Simulation summary

wurtzite aluminum nitride, Ga_Al-V_N, charge 0, spin 1/2, about C1 symmetry, nucleus: Al with 3 N at 1.87 to 1.90 Å, 3.13 Å from the atom with the most spin; HSE06; ²⁷Al nuclear quadrupole coupling constant (NQCC) 11.7 MHz; nuclear quadrupole coupling asymmetry η 0.24; local spin population from Voronoi analysis 0.143 electrons; l = 0 projected spin population in the atom's PAW sphere 0.014 electrons; local p-channel spin population (PAW-sphere projection) 0.026 electrons; d-projected spin magnetization within the atom's PAW sphere 0.008 electrons
α-aluminum oxide, Ga_Al-V_Al, charge -2, spin 1/2, about C1 symmetry, nucleus: Al with 6 O at 1.86 to 1.94 Å, 1.89 Å from the atom with the most spin; HSE06; ²⁷Al nuclear quadrupole coupling constant (NQCC) -3.52 MHz; nuclear quadrupole coupling asymmetry η 0.69; local spin population from Voronoi analysis -0.005 electrons; l = 0 projected spin population in the atom's PAW sphere -0.002 electrons; local p-channel spin population (PAW-sphere projection) -0.004 electrons; d-projected spin magnetization within the atom's PAW sphere -0.001 electrons